Task: estimate the G₀W₀@r²SCAN (with r²SCAN's spin-orbit coupling added) result for K3GeTe3 [C2/c, #15].
Answer: theoretical excess of the least direct gap over the band gap by G0W0 with spin-orbit coupling 0.01 eV

Task: estimate the G₀W₀@r²SCAN (with r²SCAN's spin-orbit coupling added) result for Rb5TlSe4 [Pmmn].
Answer: theoretical excess of the least direct gap over the band gap by G0W0 with spin-orbit coupling 0.05 eV

Task: estimate the G₀W₀@r²SCAN (with r²SCAN's spin-orbit coupling added) result for Bi3ScO6 [R-3].
Answer: theoretical excess of the least direct gap over the band gap by G0W0 with spin-orbit coupling 0.13 eV